First-principles data

With HSE06@PBE, we obtain for NbBiLi2O6 (space group R3, no. 146) (ε_biax = +2% in the (10-10) plane) a theoretical direct band gap of 2.638 eV.
With HSE06 hybrid DFT, we obtain for Ti3SrBa2O9 (space group Pmm2, no. 25) a theoretical direct band gap of 3.764 eV.